Calculations on TlY(SeO4)2 (C2/m) with DFT-r2SCAN yield a r2SCAN gap without the coupling of 4.56 eV. With DFT-r2SCAN, we obtain for Mg6Pb2Ge (Immm) a r2SCAN gap without the coupling of 0.21 eV. With DFT-r2SCAN, we obtain for SrB2S4 (Cccm, no. 66) a r2SCAN gap without the coupling of 2.72 eV. With DFT-r2SCAN, we obtain for C12H20Cl2PdS2 (P-1, no. 2) a r2SCAN gap without the coupling of 2.15 eV.